Simulation summary

DFT-PBEsol gives weberite-type Gd₃NbO₇ (C222₁) a static dielectric constant of 30.4.

r2SCAN+rVV10 predicts that CrSbS₃ (Pnma) has a percent change of axes for 1 percent of volume (a) of 0.46, a percent change of axes for 1 percent of volume (b) of 0.14 and a percent change of axes for 1 percent of volume (c) of 0.40.